Crystal, Symmetry, Method, Remark, "Energy of mixing ΔE_mix (reference states: In2Sc3N5 and In2Sc3P5, both in space group C2/m) [meV/atom]"
In2Sc3P4N, "Cm, No. 8", DFT (PBEsol), doubtful: the cell and its end members may not have kept one structure, 79.17
In2Sc3P2N3, "C2/m, No. 12", r2SCAN+D3(BJ), doubtful: the cell and its end members may not have kept one structure, 232.7
In2Sc3P3N2, "C2/m, No. 12", SOGGA, doubtful: it includes the strain energy of another functional's geometry, 156.1